GGA-PBEsol run on Ti3VIn2 (Amm2) finished: ΔH_f = -0.1 eV atom⁻¹